Computed values

We ran r²SCAN+rVV10 on tetragonal (P4mm) BaTiO3(001) sandwiched between short-circuited Cr(001) electrodes (17 cation planes thick, ending in BaO, bcc Cr strained to fit the film, started as one domain, polarity named as it started, at the interface that the polarization points away from) (remark: not checked against measurements; the film split into two opposed domains, so its polarization and field are only means) and found that its distance between the film's outermost cation plane and the first electrode plane is 2.53 Å, its interface-plane rumpling on the electrode side is 0.40 Å, its Bader charge per unit area of the electrode half nearer the interface is 2.09 e/nm², its average net charge on the film's outermost oxygen atoms from Bader analysis is -1.25 e and its maximum height of the film's O atoms above its outermost cation plane is 0.57 Å.
We ran r²SCAN+rVV10 on a ferroelectric o-phase (Pca21) Hf0.5Zr0.5O2 (001) layer between two grounded Ta-terminated TaN (111) contacts (10 cation planes thick, ordered alloy, rock-salt TaN strained to fit the film, abrupt single-domain model, polarization counted from cubic fluorite, at the interface that the polarization points toward) (remark: not checked against measurements; an electrode reconstructed) and found that its distance between the film's outermost cation plane and the first electrode plane is 2.55 Å, its interface-plane rumpling on the electrode side is 0.39 Å, its Bader charge per unit area of the electrode half nearer the interface is 1.42 e/nm², its average net charge on the film's outermost oxygen atoms from Bader analysis is -1.32 e and its maximum height of the film's O atoms above its outermost cation plane is 1.02 Å.
We ran r²SCAN+rVV10 on a shorted capacitor of polar (Pca21) ZrO2 (111) between Ru(0001) electrodes (6 cation planes thick, hcp Ru strained to fit the film, abrupt single-domain model, polarization counted from cubic fluorite, with 1/2 F added for each outermost cation at its top interface, polarized toward the top interface, at the interface that the polarization points away from) (remark: not checked against measurements; the film became distorted at an interface) and found that its distance between the film's outermost cation plane and the first electrode plane is 2.90 Å, its interface-plane rumpling on the electrode side is 0.15 Å, its Bader charge per unit area of the electrode half nearer the interface is 1.51 e/nm², its average net charge on the film's outermost oxygen atoms from Bader analysis is -1.25 e and its maximum height of the film's O atoms above its outermost cation plane is 0.99 Å.
When a hexagonal wurtzite ZnO(0001) slab between the C-terminated (111) surfaces of two TaC electrodes shorted together (8 cation planes thick, rock-salt TaC strained to fit the film, abrupt single-domain model, at the interface that the polarization points away from) is calculated with r²SCAN+rVV10 (remark: not checked against measurements), the distance between the film's outermost cation plane and the first electrode plane is 2.13 Å, the interface-plane rumpling on the electrode side is 0.00 Å, the Bader charge per unit area of the electrode half nearer the interface is 2.93 e/nm², the average net charge on the film's outermost oxygen atoms from Bader analysis is -1.17 e and the maximum height of the film's O atoms above its outermost cation plane is 0.63 Å.
When a CoAl(001)/PbZr0.5Ti0.5O3(001)/CoAl(001) capacitor (P4mm film, Co-terminated electrodes) under short-circuit boundary conditions (16 cation planes thick, ending in (Zr,Ti)O2 below and PbO above, ordered alloy, CsCl-type CoAl strained to fit the film, abrupt single-domain model, polarized away from the top interface, at the interface that the polarization points toward) is calculated with r²SCAN+rVV10 (remark: not checked against measurements), the distance between the film's outermost cation plane and the first electrode plane is 1.69 Å, the interface-plane rumpling on the electrode side is 0.00 Å, the Bader charge per unit area of the electrode half nearer the interface is -0.22 e/nm², the average net charge on the film's outermost oxygen atoms from Bader analysis is -1.25 e and the maximum height of the film's O atoms above its outermost cation plane is -0.27 Å.
We ran r²SCAN+rVV10 on a hexagonal wurtzite Al0.67Sc0.33N(0001) slab between the Ti-terminated (111) surfaces of two TiN electrodes shorted together (8 cation planes thick, ordered alloy with zigzag chains of the rarer cation, rock-salt TiN strained to fit the film, single domain, with 1/3 F added for each outermost cation at its top interface, polarized toward the top interface, at the interface that the polarization points toward) (remark: not checked against measurements; the electrode is strained by up to 5.6%) and found that its distance between the film's outermost cation plane and the first electrode plane is 2.99 Å, its interface-plane rumpling on the electrode side is 0.15 Å, its Bader charge per unit area of the electrode half nearer the interface is 0.95 e/nm², its average net charge on the film's outermost fluorine atoms from Bader analysis is -0.91 e, its average net charge on the film's outermost nitrogen atoms from Bader analysis is -2.24 e and its maximum height of the film's F atoms above its outermost cation plane is 1.58 Å.
We ran r²SCAN+rVV10 on a shorted capacitor of tetragonal (P4mm) PbTiO3 (001) between Rh(001) electrodes (16 cation planes thick, ending in TiO2 below and PbO above, fcc Rh strained to fit the film, abrupt single-domain model, polarized toward the top interface, at the interface that the polarization points away from) (remark: not checked against measurements) and found that its distance between the film's outermost cation plane and the first electrode plane is 2.33 Å, its interface-plane rumpling on the electrode side is 0.00 Å, its Bader charge per unit area of the electrode half nearer the interface is 2.10 e/nm², its average net charge on the film's outermost oxygen atoms from Bader analysis is -1.11 e and its maximum height of the film's O atoms above its outermost cation plane is 0.32 Å.
We ran r²SCAN+rVV10 on tetragonal (P4mm) PbTiO3(001) sandwiched between short-circuited Fe(001) electrodes (17 cation planes thick, ending in TiO2, bcc Fe strained to fit the film, abrupt single-domain model, at the interface that the polarization points away from) (remark: not checked against measurements) and found that its distance between the film's outermost cation plane and the first electrode plane is 2.29 Å, its interface-plane rumpling on the electrode side is 0.00 Å, its Bader charge per unit area of the electrode half nearer the interface is 3.58 e/nm², its mean magnetic moment in the electrode's first plane is 3.10 μB, its average net charge on the film's outermost oxygen atoms from Bader analysis is -1.23 e and its maximum height of the film's O atoms above its outermost cation plane is 0.36 Å.
When a ferroelectric o-phase (Pca21) HfO2 (001) layer between two grounded Ti-terminated TiN (111) contacts (8 cation planes thick, rock-salt TiN strained to fit the film, abrupt single-domain model, polarization counted from cubic fluorite, with 1/2 O removed for each outermost cation at its top interface, polarized toward the top interface, at the interface that the polarization points away from) is calculated with r²SCAN+rVV10 (remark: not checked against measurements), the distance between the film's outermost cation plane and the first electrode plane is 2.75 Å, the interface-plane rumpling on the electrode side is 0.18 Å, the Bader charge per unit area of the electrode half nearer the interface is 6.22 e/nm², the average net charge on the film's outermost oxygen atoms from Bader analysis is -1.40 e and the maximum height of the film's O atoms above its outermost cation plane is 1.64 Å.
We ran r²SCAN+rVV10 on FE Hf0.5Zr0.5O2(111) (Pca2_1) between (111)-oriented platinum plates with no voltage across them (6 cation planes thick, ordered alloy, fcc Pt strained to fit the film, abrupt single-domain model, polarization counted from cubic fluorite, with Al in place of all the outermost cations and 1/2 O removed for each outermost cation at its top interface, polarized away from the top interface, at the interface that the polarization points toward) (remark: not checked against measurements; an electrode reconstructed) and found that its distance between the film's outermost cation plane and the first electrode plane is 2.74 Å, its interface-plane rumpling on the electrode side is 0.35 Å, its Bader charge per unit area of the electrode half nearer the interface is -1.69 e/nm², its average net charge on the film's outermost oxygen atoms from Bader analysis is -1.22 e and its maximum height of the film's O atoms above its outermost cation plane is 0.83 Å.
When a TiN(001)/P4mm-PbZr0.5Ti0.5O3(001)/TiN(001) capacitor under short-circuit boundary conditions (16 cation planes thick, ending in (Zr,Ti)O2 below and PbO above, ordered alloy, rock-salt TiN strained to fit the film, abrupt single-domain model, polarized toward the top interface, at the interface that the polarization points away from) is calculated with r²SCAN+rVV10 (remark: not checked against measurements; the electrode is strained by up to 5.5%), the distance between the film's outermost cation plane and the first electrode plane is 2.45 Å, the interface-plane rumpling on the electrode side is 0.22 Å, the Bader charge per unit area of the electrode half nearer the interface is 3.06 e/nm², the average net charge on the film's outermost oxygen atoms from Bader analysis is -1.28 e and the maximum height of the film's O atoms above its outermost cation plane is 0.40 Å.
We ran r²SCAN+rVV10 on wurtzite Al0.67Sc0.33N(0001) grown on Pt(111) and capped with Au(111), under short-circuit conditions (8 cation planes thick, ordered alloy with zigzag chains of the rarer cation, fcc Pt and fcc Au strained to fit the film, abrupt single-domain model, polarized away from the top interface, at the interface that the polarization points away from) (remark: not checked against measurements) and found that its distance between the film's outermost cation plane and the first electrode plane is 2.75 Å, its interface-plane rumpling on the electrode side is 0.34 Å, its Bader charge per unit area of the electrode half nearer the interface is 0.99 e/nm², its average net charge on the film's outermost nitrogen atoms from Bader analysis is -1.89 e and its maximum height of the film's N atoms above its outermost cation plane is 0.56 Å.
When a parallel-plate capacitor of wurtzite-type Al0.67Sc0.33N(0001) with both Mo(110) plates grounded (8 cation planes thick, ordered alloy with zigzag chains of the rarer cation, bcc Mo strained to fit the film, abrupt single-domain model, with 1/3 H added for each outermost cation at its top interface, polarized toward the top interface, at the interface that the polarization points toward) is calculated with r²SCAN+rVV10 (remark: not checked against measurements), the distance between the film's outermost cation plane and the first electrode plane is 2.68 Å, the interface-plane rumpling on the electrode side is 0.29 Å, the Bader charge per unit area of the electrode half nearer the interface is -1.30 e/nm², the average net charge on the film's outermost hydrogen atoms from Bader analysis is -0.53 e, the average net charge on the film's outermost nitrogen atoms from Bader analysis is -2.21 e and the maximum height of the film's H atoms above its outermost cation plane is 1.72 Å.
When a NiAl(001)/PbZr0.5Ti0.5O3(001)/NiAl(001) capacitor (P4mm film, Ni-terminated electrodes) under short-circuit boundary conditions (17 cation planes thick, ending in PbO, ordered alloy, CsCl-type NiAl strained to fit the film, abrupt single-domain model, at the interface that the polarization points away from) is calculated with r²SCAN+rVV10 (remark: not checked against measurements), the distance between the film's outermost cation plane and the first electrode plane is 2.43 Å, the interface-plane rumpling on the electrode side is 0.25 Å, the Bader charge per unit area of the electrode half nearer the interface is 2.06 e/nm², the average net charge on the film's outermost oxygen atoms from Bader analysis is -1.17 e and the maximum height of the film's O atoms above its outermost cation plane is 0.56 Å.
We ran r²SCAN+rVV10 on a shorted capacitor of monoclinic (P21/c) ZrO2 (001) between O-ended RuO2(100) electrodes (8 cation planes thick, clamped to the polar phase's lattice, twofold axis a along the polar phase's long axis, rutile RuO2 strained to fit the film, abrupt single-domain model, at the wider of its two interfaces) (remark: not checked against measurements; an electrode reconstructed; the film reconstructed here) and found that its distance between the film's outermost cation plane and the first electrode plane is 1.82 Å, its interface-plane rumpling on the electrode side is 0.61 Å, its Bader charge per unit area of the electrode half nearer the interface is -1.29 e/nm², its average net charge on the film's outermost oxygen atoms from Bader analysis is -1.16 e and its maximum height of the film's O atoms above its outermost cation plane is 1.25 Å.
When FE HfO2(111) (Pca2_1) between (111)-oriented silver plates with no voltage across them (6 cation planes thick, fcc Ag strained to fit the film, abrupt single-domain model, polarization counted from cubic fluorite, at the interface that the polarization points toward) is calculated with r²SCAN+rVV10 (remark: not checked against measurements; the electrode is strained by up to 7.0%; an electrode reconstructed), the distance between the film's outermost cation plane and the first electrode plane is 3.36 Å, the interface-plane rumpling on the electrode side is 1.89 Å, the Bader charge per unit area of the electrode half nearer the interface is -0.62 e/nm², the average net charge on the film's outermost oxygen atoms from Bader analysis is -1.31 e and the maximum height of the film's O atoms above its outermost cation plane is 0.87 Å.
We ran r²SCAN+rVV10 on a metal–ferroelectric–metal stack (Pca2_1 Hf0.5Zr0.5O2 (001) film, ZrN (001) electrodes, short-circuited) (8 cation planes thick, ordered alloy, rock-salt ZrN strained to fit the film, abrupt single-domain model, polarization counted from cubic fluorite, at the interface that the polarization points toward) (remark: not checked against measurements) and found that its distance between the film's outermost cation plane and the first electrode plane is 2.54 Å, its interface-plane rumpling on the electrode side is 0.40 Å, its Bader charge per unit area of the electrode half nearer the interface is -0.03 e/nm², its average net charge on the film's outermost oxygen atoms from Bader analysis is -1.37 e and its maximum height of the film's O atoms above its outermost cation plane is 0.53 Å.